Task: estimate the DD-PBE0 on HSE06 geometries result for F at the C position (F(C)) in 4H-carborundum (4H polytype, charge +2, spin 1/2, on the quasi-cubic site of C, about Cs symmetry, nucleus: Si with 4 C at 1.87 to 1.91 Å, 2.88 Å from the atom with the most spin, mean of 2 alike) (remark: this charge is never the stable one).
Answer: ∫(ρ↑ − ρ↓) dV over the atom's Voronoi cell 0.016 electrons

Task: estimate the r²SCAN on HSE06 geometries result for Al at the Si position (Al(Si)) in beta-trisilicon tetranitride (P6_3/m, no. 176) (charge 0, spin 1/2, about Cs symmetry, nucleus: Si with 4 N at 1.73 to 1.74 Å, 3.36 Å from the atom with the most spin, mean of 4 alike).
Answer: ∫(ρ↑ − ρ↓) dV over the atom's Voronoi cell 0.000 electrons

Task: estimate the r²SCAN on HSE06 geometries result for In at the Hf position neighboring an O vacancy (In(Hf)–V(O)) in monoclinic hafnium(IV) oxide (charge -2, spin 1/2, on the O site with 3 Hf at a mean 2.08 Å, about C1 symmetry, nucleus: In with 3 O at 2.17 to 2.36 Å, part of the defect, 3.06 Å from the atom with the most spin).
Answer: ∫(ρ↑ − ρ↓) dV over the atom's Voronoi cell 0.047 electrons

Task: estimate the PBEsol on HSE06 geometries result for Zn on Si's site next to interstitial C in diamond cubic Si (Fd-3m) (charge -1, spin 1/2, about C2v symmetry, nucleus: Si with 4 Si at 2.36 to 2.37 Å, 4.99 Å from the atom with the most spin, mean of 4 alike) (remark: a lower, rearranged state exists).
Answer: ∫(ρ↑ − ρ↓) dV over the atom's Voronoi cell 0.003 electrons